DFT results

ZrCoSi in Pnma, Hf substituting for Zr, 1 in 8
functional: HSE12s
electronic density of states near the Fermi level (within about 0.4 eV): 0.442 states/eV per atom

Al2 C5 Si2 Zr2 in #166, neutral vacant Al site (Va_{Al}), periodic cell with 33 atoms
functional: TASK
electronic density of states near the Fermi level (within about 0.4 eV): 0.212 states/eV per atom

Nb4SiC2P in P-6m2
functional: HLE17
electronic density of states near the Fermi level (within about 0.4 eV): 0.367 states/eV per atom

Rh4 Sn5 in #69, neutral antisite Sn on the Rh sublattice (Sn_{Rh}) (site 3 of 3), periodic cell with 36 atoms
functional: DFT (PBEsol)
electronic density of states near the Fermi level (within about 0.4 eV): 0.390 states/eV per atom